Calculated properties

Q: What does rev-vdW-DF2 give for Mo(321) with adsorbed CH3CH2CH?
A: The shortest adsorbate-to-substrate C–Mo bond distance is 2.17 Å, the shortest adsorbate-to-substrate H–Mo bond distance is 2.01 Å, the longest carbon-hydrogen bond length in the adsorbate is 1.16 Å and the maximum C-C bond length within the adsorbate is 1.53 Å.